Calculated properties

With r2SCAN meta-GGA, we obtain for Y4Fe4In (C2/m, #12) an electrons per atom (filled shells, In 5p) of 2.7 and a band centre from the Fermi level (filled shells, In 5p) of -2.32 eV.